Calculated properties

RhZn₆ (1 1 0) surface (#65) / r2SCAN+rVV10 / E_vac − E_F 4.25 eV
ordered Zr₀.₈Ti₀.₂N (0 0 1) surface (#87) / r²SCAN / E_vac − E_F 2.22 eV
CrB-type molybdenum monoboride (1 3 0) surface / r2SCAN+rVV10 / E_vac − E_F 4.80 eV
Hf₂Zr₃N₄ (101̄3) surface (#164) / r²SCAN / E_vac − E_F 2.83 eV
ScNi₄Sn (1 1 0) surface (#216), ISPIN = 1 / r²SCAN / E_vac − E_F 4.19 eV
VCo₄Ga₃ (0 0 1) surface (#139) / r²SCAN / E_vac − E_F 4.27 eV
Th₃Au (0 4 1) surface (#63) / r2SCAN+rVV10 / E_vac − E_F 3.31 eV
V₄Zn₅ (3 0 1) surface (#139) / r²SCAN / E_vac − E_F 4.60 eV
Sc₄Ni₂C₅ (1 2 0) surface (#25), ISPIN = 1 / r²SCAN / E_vac − E_F 3.21 eV
Th₂In (0 0 1) surface (#140) / r²SCAN / E_vac − E_F 3.85 eV
monoclinic Cu₆Sn₅ (0 1 0) surface / r²SCAN / E_vac − E_F 4.39 eV
ditantalum silicide (Ta₂Si) (#140), (0 0 1)-oriented surface / r²SCAN / E_vac − E_F 4.55 eV
Hf4NbGe4 (Pnma), (100) surface / r²SCAN / E_vac − E_F 3.58 eV
ScNi2 (Fd-3m), (100) surface, no spin / r²SCAN / E_vac − E_F 3.68 eV
ZrTiCo (1 1 1) surface (#62), ISPIN = 1 / r²SCAN / E_vac − E_F 3.19 eV
MnTiSe4 (P2/m), (001) surface / r²SCAN / E_vac − E_F 5.53 eV
U₂RuC₂ (1 1 2) surface (#139) / r²SCAN / E_vac − E_F 2.69 eV
Y₂Ni₂Se (011̄5) surface (#166) / r²SCAN / E_vac − E_F 3.39 eV
niobium arsenide (NbAs) (#109), (1 1 0)-oriented surface / r2SCAN+rVV10 / E_vac − E_F 4.04 eV
MnP-type zirconium monotelluride (2 1 1) surface / r²SCAN / E_vac − E_F 3.58 eV
barium hexaboride (BaB₆) (#221), (1 1 1)-oriented surface / r²SCAN / E_vac − E_F 3.83 eV [experimental value: BaB6 (Pm-3m): work function = 3.45 eV (Richardson constant 16 A/cm2K2)]
Ho₅S₄ (101̄7) surface (#166) / r²SCAN / E_vac − E_F 2.67 eV
CuV₂Te₄ (0 0 1) surface (#12) / r²SCAN / E_vac − E_F 4.89 eV
HfZn₂Ga (1 1 0) surface (#123) / r2SCAN+rVV10 / E_vac − E_F 4.20 eV
ScPt2 (I41/amd), (118) surface / r²SCAN / E_vac − E_F 4.36 eV
Y₂MgGa₂ (1 0 0) surface (#127) / GGA-PBEsol / E_vac − E_F 3.69 eV
ScAgAl₂ (0 0 1) surface (#62) / r²SCAN / E_vac − E_F 3.70 eV
Y₁₂Ni₆In (3 2 1) surface (#204) / r²SCAN / E_vac − E_F 3.27 eV
ErThCo (P21/m), (001) surface, no spin / r²SCAN / E_vac − E_F 3.00 eV
Y₅Pt₃ (0001) surface (#193) / r²SCAN / E_vac − E_F 2.89 eV
La2Al2Ge3 (C2/m), (001) surface / r2SCAN+rVV10 / E_vac − E_F 2.48 eV
Zr₄N₅ (1 0 1) surface (#12) / r²SCAN / E_vac − E_F 2.87 eV